tin magnesium oxide Sn<sub>5</sub>MgO<sub>6</sub> (space group Pm, monoclinic); LDA; hole mass (harmonic mean over directions): 0.958 m_e
Ge1 Si7 (space group R3m, rhombohedral), ε<sub>biax</sub> = -1.5% in the (0001) plane; LDA; lattice constant a: 3.788 Å; lattice constant c: 37.89 Å; density: 2.849 g/cm³; mean distance to the nearest neighbour: 2.330 Å; shortest distance from Ge to its first shell of neighbours: 2.343 Å; longest distance from Ge to its first shell of neighbours: 2.381 Å
magnesium zinc oxide MgZn<sub>3</sub>O<sub>4</sub> (space group P3m1, trigonal), [1-100] axis strained uniaxially by -1.6%; rigid-ion Morse (force field); volume: 11.7 Å³/atom
Co2NiSi6 (space group P-3m1), -1.5% biaxial strain in the (0001) plane; PET-OMat-S (machine-learned potential); energy relative to the unstrained cell: 4.906 meV/atom; mean in-plane stress, positive in tension: -4.009 GPa